Computed values

We ran ωB97M-V//ωB97X-D3(BJ) on gaseous H2O2 (name: hydrogen peroxide) (remark: not checked against measurements) and found that its adiabatic electron affinity (anion optimises to a rearranged structure) is 1.14 eV and its VDE (rearranged anion) is 3.05 eV.
We ran r2SCAN-D4//ωB97X-D3(BJ) on gaseous Ge(NMe2) (name: (dimethylamido)germanium) (remark: not checked against measurements; a ground state's spin is unsure) and found that its EA_adiab is 0.44 eV and its vertical detachment energy (VDE) of the anion is 0.72 eV.
We ran r2SCAN-D4//ωB97X-D3(BJ) on gaseous CH2OH (name: hydroxymethyl radical) (remark: this method's mean absolute error is over its lab check's limit; the ion is at best metastable) and found that its EA_adiab is -0.42 eV.
When gaseous ZnCl(dmp) (name: chloro(3-dimethylaminopropyl)zinc) is calculated with PBE0-D3(BJ)//ωB97X-D3(BJ) (remark: not checked against measurements; the ion is at best metastable; a dipole-bound anion wouldn't show in this basis), the EA_adiab is -0.19 eV.